Computed values

reaction cyclo[C(CH2CH3)CH2CH2CH2CH]* → cyclo[C(CH2CH3)CH2CH2CHCH]* + H* on Ni/Si-terminated NiSi(010) (axes b < a < c) by harmonic transition-state theory on RPBE//rev-vdW-DF2 => decadic logarithm of the forward rate coefficient in s⁻¹ at 200 °C -0.3, decadic logarithm of the forward rate coefficient in s⁻¹ at 300 °C 2.0, decadic logarithm of the forward rate coefficient in s⁻¹ at 400 °C 3.6, 300 °C reverse rate constant per site at unit coverages, log10(k/s⁻¹) 5.3, log10 of the probability of reaction per surface impingement from the gas at 300 °C -13.7
CH3C* dissociation to CH2C* + H* at the (321) surface of molybdenum by harmonic transition-state theory on optB88-vdW//rev-vdW-DF2 (remark: the same calculation in rev-vdW-DF2 missed its lab check on barriers) => decadic logarithm of the forward rate coefficient in s⁻¹ at 200 °C 10.8, decadic logarithm of the forward rate coefficient in s⁻¹ at 300 °C 11.2, decadic logarithm of the forward rate coefficient in s⁻¹ at 400 °C 11.4, 300 °C reverse rate constant per site at unit coverages, log10(k/s⁻¹) 5.6
AlI3(a) → AlI2(a) + I(a) on RhAl(110)-Al/Rh by harmonic transition-state theory on rev-vdW-DF2 (remark: this method missed its lab check on barriers; it probably has a faster way to split; no saddle, as the path falls straight to the products) => decadic logarithm of the forward rate coefficient in s⁻¹ at 200 °C 12.9, decadic logarithm of the forward rate coefficient in s⁻¹ at 300 °C 12.8, decadic logarithm of the forward rate coefficient in s⁻¹ at 400 °C 12.6, log10 of the probability of reaction per surface impingement from the gas at 300 °C 0.0
PO* dissociation to O* and P* on the Ru(10-15) surface by harmonic transition-state theory on r2SCAN+rVV10//rev-vdW-DF2 (remark: the same calculation in rev-vdW-DF2 missed its lab check on barriers) => decadic logarithm of the forward rate coefficient in s⁻¹ at 200 °C 6.3, decadic logarithm of the forward rate coefficient in s⁻¹ at 300 °C 7.4, decadic logarithm of the forward rate coefficient in s⁻¹ at 400 °C 8.2, 300 °C reverse rate constant per site at unit coverages, log10(k/s⁻¹) -1.3
reaction Ir(chd)* → Ir* + chd* on Ir(111), chd: 1,3-cyclohexadiene by harmonic transition-state theory on rev-vdW-DF2 (remark: this method missed its lab check on barriers; DFT didn't follow the whole path) => decadic logarithm of the forward rate coefficient in s⁻¹ at 200 °C 1.2, decadic logarithm of the forward rate coefficient in s⁻¹ at 300 °C 2.9, decadic logarithm of the forward rate coefficient in s⁻¹ at 400 °C 4.1, 300 °C reverse rate constant per site at unit coverages, log10(k/s⁻¹) 8.5
transfer of CO from adsorbed Co(CO) to the Co/Si-terminated CoSi2(110) surface, leaving Co* by harmonic transition-state theory on RPBE//rev-vdW-DF2 => decadic logarithm of the forward rate coefficient in s⁻¹ at 200 °C 6.2, decadic logarithm of the forward rate coefficient in s⁻¹ at 300 °C 7.3, decadic logarithm of the forward rate coefficient in s⁻¹ at 400 °C 8.1, 300 °C reverse rate constant per site at unit coverages, log10(k/s⁻¹) 5.5
step in which adsorbed CHCHCHCHCHCH and adsorbed O react to give adsorbed CHCHCHCHCHC and adsorbed OH on Rh(111) by harmonic transition-state theory on optB88-vdW//rev-vdW-DF2 (remark: the same calculation in rev-vdW-DF2 missed its lab check on barriers) => log10 k_fwd (s⁻¹ per site, unit coverages) at 200 °C -1.1, log10 k_fwd (s⁻¹ per site, unit coverages) at 300 °C 1.5, log10 k_fwd (s⁻¹ per site, unit coverages) at 400 °C 3.3, 300 °C reverse rate constant per site at unit coverages, log10(k/s⁻¹) 2.3
reaction Ti(N(CH3)2)2Cl2* + Al(N(CH3)2)2* → Al(N(CH3)2)2Cl* + Ti(N(CH3)2)2Cl* on Al-terminated γ-TiAl(110) by harmonic transition-state theory on r2SCAN+rVV10//rev-vdW-DF2 (remark: the same calculation in rev-vdW-DF2 missed its lab check on barriers; the energy of spin polarization is rev-vdW-DF2's; close to its periodic image, so may depend on the cell's size; a lower minimum lies just before the saddle; the slab's lower magnetic state isn't used) => log10 k_fwd (s⁻¹ per site, unit coverages) at 200 °C 6.8, log10 k_fwd (s⁻¹ per site, unit coverages) at 300 °C 7.9, log10 k_fwd (s⁻¹ per site, unit coverages) at 400 °C 8.7
the reaction Si2H6* + Cl* → SiH3SiH2* + HCl* on Si-terminated NiSi2(111) by harmonic transition-state theory on r2SCAN+rVV10//rev-vdW-DF2 (remark: the same calculation in rev-vdW-DF2 missed its lab check on barriers) => log10 k_fwd (s⁻¹ per site, unit coverages) at 200 °C -2.4, log10 k_fwd (s⁻¹ per site, unit coverages) at 300 °C 0.2, log10 k_fwd (s⁻¹ per site, unit coverages) at 400 °C 2.0, 300 °C reverse rate constant per site at unit coverages, log10(k/s⁻¹) 4.8
CH3(a) → CH2(a) + H(a) on TiN(100)-N/Ti by harmonic transition-state theory on r2SCAN+rVV10//rev-vdW-DF2 (remark: the same calculation in rev-vdW-DF2 missed its lab check on barriers; a much lower path may exist) => decadic logarithm of the forward rate coefficient in s⁻¹ at 200 °C -11.9, decadic logarithm of the forward rate coefficient in s⁻¹ at 300 °C -7.7, decadic logarithm of the forward rate coefficient in s⁻¹ at 400 °C -4.8, 300 °C reverse rate constant per site at unit coverages, log10(k/s⁻¹) 6.3
surface reaction SiHN(C(CH3)(NCH3))(CH3)(ads) → Me-amd(ads) + SiH(ads) on Ni(111), Me-amd: N,N'-dimethylacetamidinate by harmonic transition-state theory on optB88-vdW//rev-vdW-DF2 (remark: the same calculation in rev-vdW-DF2 missed its lab check on barriers) => decadic logarithm of the forward rate coefficient in s⁻¹ at 200 °C 11.0, decadic logarithm of the forward rate coefficient in s⁻¹ at 300 °C 11.4, decadic logarithm of the forward rate coefficient in s⁻¹ at 400 °C 11.6, 300 °C reverse rate constant per site at unit coverages, log10(k/s⁻¹) 10.6
transfer of one H atom from adsorbed cyclo[CH2CH2CHCHCH] to the Si-terminated (10-12) face of NbSi2 to leave adsorbed CpH by harmonic transition-state theory on optB88-vdW//rev-vdW-DF2 (remark: the same calculation in rev-vdW-DF2 missed its lab check on barriers; the surface itself rearranges; the barrier may be far too high, as the path may not begin at the reactant's lowest pose) => decadic logarithm of the forward rate coefficient in s⁻¹ at 200 °C 0.1, decadic logarithm of the forward rate coefficient in s⁻¹ at 300 °C 2.5, decadic logarithm of the forward rate coefficient in s⁻¹ at 400 °C 4.2, 300 °C reverse rate constant per site at unit coverages, log10(k/s⁻¹) 2.3